LAK on r2SCAN geometries predicts that an O atom (bonded to 3 In at 2.08 to 2.29 Å) in glassy In2O3 (defect-free, quenched sample 2) (remark: such values missed their lab check; a learned potential made the glass; the sign means little, as η is near 1) has a quadrupole coupling C_Q of ¹⁷O of 4.24 MHz.
ωB97M-V//PBE0-D3(BJ) predicts that the gas-phase reaction Co(dmamp)2 → Co(dmamp) + dmamp (dmamp: 1-dimethylamino-2-methyl-2-propoxo) (remark: not checked against measurements) has a bond dissociation enthalpy at 298 K of 478.0 kJ/mol, a Gibbs energy of reaction at 298 K and 1 bar of 403 kJ/mol, a Gibbs energy of reaction at 500 K and 1 bar of 351 kJ/mol and a Gibbs energy of reaction at 700 K and 1 bar of 300 kJ/mol.
HSE06-D3(BJ)//r2SCAN+rVV10 gives the reaction [CHO2]* + Mo(CO)6 → [CHO2]Mo(CO)5* + CO at a full inhibitor layer of HCOOH (bound by HCOOH + OH* → CHO2* + H2O; 4.1 per nm²) on amorphous SiO2 with 4.1 OH per nm² (1.45 nm² cell) (remark: not checked against measurements; one patch of a glass that a learned potential made; the slab has a lower form) a reaction energy (from the separated reactants to the adsorbed products) of 0.32 eV and a reaction energy (from the separated reactants to the separated products) of 0.52 eV.
r²SCAN predicts that O trapped at a vacancy of Si in IrSi (Pnma) (O next to 2 Si and 1 Ir, including the vacancy's formation, O taken from O2 gas, removed Si referred to the pure element) (remark: not checked against measurements) has a solution energy (without zero-point energy) of 2.39 eV and a solution energy (with zero-point energy) of 2.41 eV.
DD-r2SCAN gives Au_{Ga} in wurtzite GaN (P63mc) (net spin 3 μB at charge +1 and 2 μB at charge 0) (remark: such values missed their lab check) a vertical emission energy if radiative (electron capture at charge +1) of 2.18 eV, a vertical photoionization energy (electron release from charge 0) of 3.07 eV, a vertical emission energy if radiative (hole capture at charge 0) of 0.62 eV and a vertical photoionization energy (hole release from charge +1) of 1.51 eV.
r2SCAN+rVV10 gives the reaction SiCl2(g) + H* → SiHCl2* (insertion in a surface bond) at a surface Ge atom on H-covered Ge(110) (1.36 nm² cell) (remark: not checked against measurements) an adsorption energy before reaction (negative if bound) of -0.64 eV and a reaction energy (from the separated reactants to the product) of -2.10 eV.
r2SCAN+rVV10 gives a free-standing (101) film of 8 cation layers cut from polar orthorhombic (Pca21) HfO2 (polar axis c, with 2 × (OH⁻ added on the positive face and H⁺ added on the negative face) per 36 Å² cell) (remark: not checked against measurements) a spacing between cation layers 1 and 2 (counted from the polarization's positive face) of 1.690 Å, a spacing between cation layers 2 and 3 (counted from the polarization's positive face) of 1.891 Å, a spacing between cation layers 3 and 4 (counted from the polarization's positive face) of 1.695 Å, a spacing between cation layers 4 and 5 (counted from the polarization's positive face) of 1.851 Å, a spacing between cation layers 5 and 6 (counted from the polarization's positive face) of 1.695 Å and a spacing between cation layers 6 and 7 (counted from the polarization's positive face) of 1.891 Å.
DD-RSH-CAM predicts that Ta_{Al} in zinc-blende AlP (F-43m) has a zero phonon line (hole capture at charge 0) of 1.39 eV, a relaxation energy (hole capture at charge 0) of 0.19 eV, a mean phonon energy (hole capture at charge 0) of 45 meV, a lower bound on the Huang Rhys factor (hole capture at charge 0) of 4.2, a classical barrier to nonradiative capture (hole capture at charge 0) of 1.90 eV and an emission peak if radiative (hole capture at charge 0) of 1.20 eV.
HISS gives an O vacancy near the interface of SiO2 on Si0.75Ge0.25(001) at the in-plane lattice constant of Si (2.7 Å into the amorphous SiO2 from interface 1, at a site bonded to 2 Si, Fermi level at the VBM of Si0.75Ge0.25, against O2 molecules) (remark: one site in one model; not converged with the cell's size; not checked against measurements) a formation energy (charge +2) of 9.38 eV.
r2SCAN+rVV10 gives the reaction Ga(acac)3* → Ga vacancy + Ga(acac)3(g) at a top Ga atom (originally bonded to 3 F and 2 O) on fluorinated β-Ga2O3(010), with 11.6 F per nm² (1.37 nm² cell) (remark: not checked against measurements; a state may be metastable; crowded by its periodic images; the surface is metastable, as it has a lower form) a desorption energy of the etch product of 4.38 eV.
r2SCAN+rVV10 gives polar orthorhombic (Pca21) HfO2 with Ce on 12.5% of the cation sites, with the dopants filling adjacent cation planes in turn, normal to the polar phase's b axis (stress-free, Hf28Ce4O64 cell, uniform polarization reversal with the polar and spacer layers swapping roles) a mean travel of the anions relative to the cations of 0.531 Å and an effective charge of an anion over its travel of -1.93 e.
CCSD(T)//ωB97X-D3(BJ) predicts that dissociative electron attachment to gas-phase MoF3Cl3 yielding F⁻ and MoF2Cl3 (remark: not checked against measurements; some of this molecule's thresholds have a large triples correction) has a thermochemical threshold energy at 0 K of -0.32 eV.
r2SCAN+rVV10 gives methylsilane adsorbed on Si0.5Ge0.5(100)-(2×1), with one H on each dimer atom (1.22 nm² cell) (remark: one random arrangement of the alloy) a change in the cell's dipole moment on adsorption (positive if its positive end points outward) of 0.09 e Å, a zero-point correction to the adsorption energy of 0.02 eV and a harmonic entropy of adsorption (250 °C, 1 bar) of -127 J/(mol K).
HSE06 predicts that Va_{La} in hexagonal La2O3 (in its lowest form at each charge) (remark: not checked against measurements) has a slope of the formation energy with tensile biaxial strain in the (001) plane (charge -3, Fermi level at the valence band top) of -171 meV/%, a slope of the formation energy with tensile strain under uniaxial stress along [100] (charge -3, Fermi level at the valence band top, minimum over orientations) of -30 meV/% and a slope of the formation energy with tensile strain under uniaxial stress along [100] (charge -3, Fermi level at the valence band top, maximum over orientations) of -29 meV/%.
HSE06 gives Pt_{Al} in CuAu-ordered Ga0.5Al0.5As (an ordered alloy, with the pure elements as reservoirs) (remark: a hybrid suits this metal reservoir poorly; not checked against measurements) a formation energy with Fermi level in mid gap of 2.31 eV, a most stable charge with Fermi level in mid gap of -1 e, a formation energy with Fermi level at valence band top (charge +1) of 2.02 eV, a formation energy with Fermi level at valence band top (charge 0) of 2.40 eV, a formation energy with Fermi level at valence band top (charge -1) of 3.23 eV and a formation energy with Fermi level at valence band top (charge -2) of 4.76 eV.
PBE0-D3(BJ)/SMD//B3LYP-D4 gives the cleavage of the B–O bond by HF in water for the B(OH)2-OB(OH)2 cluster model of B2O3 (3 further explicit waters, etchant at 1 mol/L, associative path) (remark: this method missed its lab check; the change with temperature is unreliable) a log10 of the Eyring rate per bond in s⁻¹ (80 °C, 1 mol/L of etchant) of 3.9.
rev-vdW-DF2 gives an adlayer of N(CH3)2 on Mo(111) (1.2 nm² cell) a mean formation energy per adsorbate (0.8 per nm², against CH4(g), NH3(g) and H2(g)) of 0.53 eV, a mean formation energy per adsorbate (1.7 per nm², against CH4(g), NH3(g) and H2(g)) of 0.51 eV, a mean formation energy per adsorbate (2.5 per nm², against CH4(g), NH3(g) and H2(g)) of 0.50 eV, a mean formation energy per adsorbate (3.3 per nm², against CH4(g), NH3(g) and H2(g)) of 0.58 eV, a mean formation energy per adsorbate (4.2 per nm², against CH4(g), NH3(g) and H2(g)) of 0.67 eV and a mean formation energy per adsorbate (5.0 per nm², against CH4(g), NH3(g) and H2(g)) of 0.79 eV.
HSE06 on r2SCAN geometries predicts that an In atom (neighbours O at 1.98, 2.08, 2.10 and 2.10 Å; nearest metal Ga at 3.16 Å; 2.65 Å from the defect) at an O vacancy (charge +1; the missing O was bonded to 2 In and 2 Ga; nearest metals In at 2.0 Å, Ga at 2.1 Å, Ga at 2.3 Å, In at 2.6 Å and Zn at 2.9 Å) in glassy InGaZnO4 (remark: a learned potential made the glass; it may ionize in a larger cell; this form is never the stable one in HSE06) has a net s spin on the atom (in its PAW sphere) of 0.007 electrons, a net p spin on the atom (in its PAW sphere) of 0.002 electrons and a net d spin on the atom (in its PAW sphere) of 0.001 electrons.
r2SCAN+rVV10 gives one CO2 molecule in B/P co-doped amorphous silica (3 B and 2 P per 14 Si, Si28B6P4O75 supercell) (at one cell's bottleneck, in a ring of 8 Si, 1 B, 2 P and 11 O atoms, centred 1.85 Å from the nearest atom of the undisturbed glass, closest contact C to O 2.52 Å, at the transition state) (remark: the glass is a bond-switching model) a harmonic wavenumber of the guest with the glass held still (highest mode) of 2420 cm-1, a harmonic wavenumber of the guest with the glass held still (2nd highest mode) of 1360 cm-1, a harmonic wavenumber of the guest with the glass held still (3rd highest mode) of 640 cm-1, a harmonic wavenumber of the guest with the glass held still (4th highest mode) of 600 cm-1, a harmonic wavenumber of the guest with the glass held still (5th highest mode) of 260 cm-1 and a harmonic wavenumber of the guest with the glass held still (6th highest mode) of 220 cm-1.
r²SCAN predicts that an O atom (bonded to 3 In and 1 Zn; 3.46 Å from the defect) at an O vacancy (charge 0; the missing O was bonded to 3 In; nearest metals In at 1.6 Å, In at 2.0 Å, In at 2.2 Å, Ga at 3.0 Å and Zn at 3.2 Å) in amorphous InGaZnO_x (In/Ga/Zn molar ratio 4/2/3) (remark: not checked against measurements; a learned potential made the glass; with the core hole its sign may differ) has an initial-state O 1s binding-energy shift (relative to its element's mean in the defect-free film) of -0.01 eV and an initial-state O 1s binding-energy shift (relative to the same atom without the defect) of 0.15 eV.
HSE06 on r2SCAN+rVV10 geometries predicts that Al0.67Sc0.33N, layered hexagonal, buckling suppressed by constraint, Ga dopant on 33.3% of cation sites (stress-free, one quasi-random Sc16Al16Ga16N48 cell) (remark: not checked against measurements) has a highest filled level relative to the wurtzite phase's (aligned at the anions) of 1.10 eV and a lowest empty level relative to the wurtzite phase's (aligned at the anions) of -0.27 eV.
DD-PBE0 gives N occupying the oxygen site in amorphous 10:1:1 In-Ga-Zn oxide (at an O site originally bonded to Zn at 1.97 Å, In at 2.13 Å, Ga at 2.15 Å, In at 2.21 Å) (remark: a learned potential made the glass; not checked against measurements, and a related check on crystals missed; one site in one model) a reaction energy of filling the O vacancy (negative if favourable) (from ½N2, charge +2 when empty and -1 when filled, Fermi level at the conduction band minimum) of 1.26 eV.
r2SCAN+rVV10 on rescaled r2SCAN geometries gives F_{i} in TiN (Fm-3m) (under 1 bar each of HF and H2, if no compound forms) (remark: not checked against measurements) a log10 of the solubility in F atoms per host atom (100 °C) of -74.0, a log10 of the solubility in F atoms per host atom (400 °C) of -43.3 and a log10 of the solubility in F atoms per host atom (800 °C) of -29.1.
r2SCAN-D4//ωB97X-D3(BJ) predicts that the gas-phase dissociation ZnEt(OH) → ZnEt + OH (remark: not checked against measurements) has a bond dissociation energy at 0 K of 4.20 eV.
r²SCAN predicts that a Zn atom (bonded to 3 O; to 4 O without the defect; 1.48 Å from the defect) at an O vacancy (charge 0; the missing O was bonded to 3 In and 1 Zn; nearest metals Zn at 1.5 Å, In at 2.0 Å, In at 2.4 Å, In at 2.7 Å and In at 3.4 Å) in amorphous InGaZnO_x (In/Ga/Zn molar ratio 3/1/2) (remark: not checked against measurements; a learned potential made the glass; includes a lasting rearrangement of the glass; with the core hole its sign may differ) has an initial-state Zn 1s binding-energy shift (relative to its element's mean in the defect-free film) of 0.68 eV and an initial-state Zn 1s binding-energy shift (relative to the same atom without the defect) of 0.57 eV.
r²SCAN gives a dangling bond of Ge3≡Ge• type near the Ge(001)/SiO2 interface (0.7 Å into the Ge from interface 1, total charge +1, reaction: Ge-H + H on an anion → bare Ge + H2) (remark: one path at one site in one model; not checked against measurements) an energy of the transition state relative to the neutral dangling bond alone, H2 in the gas and a hole at the valence edge of Ge of 0.89 eV and an energy of the final state relative to the neutral dangling bond alone, H2 in the gas and a hole at the valence edge of Ge of 0.63 eV.
B3LYP-D4/C-PCM gives the fourth transition state in the aqueous cleavage of the Si-N bond of Si(NHSiH3)(NH2)2-NHSiH3 (a cluster model of silicon nitride) by water (3 further explicit waters, in pure water, associative path; at this point: Si-N breaks) a Si-N distance (bond to the leaving group) of 2.399 Å and a magnitude of the imaginary frequency of 128 cm-1.
HSE06 predicts that a Zn atom (bonded to 4 O at 1.98 to 2.07 Å; 0.5 Å into the ZnO from the interface) in a stack of amorphous Al2O3 on ZnO(11-20) (remark: one small model of the interface) has an intrinsic-atomic-orbital (IAO) charge of Zn (ground state) of 1.51 e.
PBEsol ΔSCF on HSE06 geometries gives an O atom (bonded to 3 Al at 1.74 to 1.89 Å; 2.5 Å from the defect's centre; 5.1 Å into the amorphous Al2O3 from the interface) at an O vacancy (charge 0; 5.2 Å into the amorphous Al2O3 from the interface) in a stack of all-amorphous Al2O3-on-InGa3Zn2O8 stack (remark: atoms' shifts narrowly missed their lab check; one small model of the interface; includes this model's interface dipole) a core-level O 1s binding-energy shift (relative to the mean line inside the amorphous InGa3Zn2O8 without the defect) of -0.50 eV, an initial-state part of the O 1s shift (relative to the mean line inside the amorphous InGa3Zn2O8 without the defect) of -1.32 eV and a final-state (screening) part of the O 1s shift (relative to the mean line inside the amorphous InGa3Zn2O8 without the defect) of 0.82 eV.
ωB97M-V//PBE0-D3(BJ) predicts that the gas-phase reaction GaH2(NEt2) → GaH3 + EtN=CHMe (remark: not checked against measurements) has a reaction enthalpy at 298 K of 120.6 kJ/mol, a Gibbs energy of reaction at 298 K and 1 bar of 73 kJ/mol, a Gibbs energy of reaction at 500 K and 1 bar of 39 kJ/mol and a Gibbs energy of reaction at 700 K and 1 bar of 6 kJ/mol.
HSE06 predicts that interstitial H in non-crystalline In-Ga oxide of metal ratio In:Ga = 1:1 (mean over sites) (remark: a learned potential made the glass; not checked against measurements; the RPA puts such levels lower in energy; some of its traps are shallow in r2SCAN, and may ionise in a larger cell) has a transition level below conduction band (+1/-1) of -0.74 eV and a transition level below conduction band (+1/-1, after any downhill hop at each charge) of -0.74 eV.
r2SCAN ΔSCF on r2SCAN+rVV10 geometries gives a surface O atom (bonded to 2 Al, and to Hf of the adsorbate; accepting an H bond from O; level with the adsorbate-free surface's top heavy atom) beside the adsorbed product of the step O-H* + Hf(OtBu)4 → O-Hf(OtBu)3* + tBuOH on (0001)-oriented α-Al2O3 with its surface hydroxylated to 15.3 bridging OH per nm² (coverage 0.73 per nm²) (remark: its lab check passed, but had no case like this; the product may have lower forms) a core-level O 1s binding energy (from the vacuum level of the adsorbate-free surface, calibrated to one measured line) of 533.55 eV, a core-level O 1s binding-energy shift (relative to the substrate's own line) of -0.69 eV, an initial-state part of the O 1s shift (relative to the substrate's own line) of -0.58 eV and a final-state (screening) part of the O 1s shift (relative to the substrate's own line) of -0.11 eV.